Computed values

With r²SCAN+rVV10 with HSE06 band edges, we obtain for PdCu3(100)/ScAlN2(010) [wurtzite (10-10)] (remark: this method failed a lab check: a barrier's change between two metals on one substrate) an electron barrier height of 2.53 eV and a hole barrier height of 1.68 eV. With r²SCAN+rVV10, we obtain for Pnma La2TiO5(100) on R-3m Ba2NF(10-14) a work of separation (WoS) of 1.36 J/m2, a shortest interfacial contact distance of 2.31 angstrom and a potential step due to the interface dipole of 1.16 eV.